Compound & Symmetry & Case & Theory & Remark & Result \\
\hline
Ti5Si3 & P63/mcm & 0.2 at.% excess Ti & PBEsol + dilute-defect thermodynamics & the same calculation in r2SCAN missed its lab check on diffusion in compounds & Q$_{eff}$(V_Ti, ⟂ c, 300 °C) = E$_{f}$ + E$_{m}$ 6.44 eV; Q$_{2V}$,eff (⟂ c, 300 °C), E$_{f}$,2V + E$_{m}$,2V 5.93 eV \\
Al$_{2}$Ti & Cmmm & 0.2 at.% excess Ti, with the a axis shorter than b & r2SCAN + dilute-defect thermodynamics & this method missed its lab check on diffusion in compounds; uses lower magnetic states in which it wasn't relaxed & sum of effective vacancy formation and migration energies for Ti vacancy diffusion along b at 300 °C 4.66 eV; effective activation energy for diffusion along b via the Ti antisite-vacancy pair at 300 °C (formation + migration) 3.28 eV \\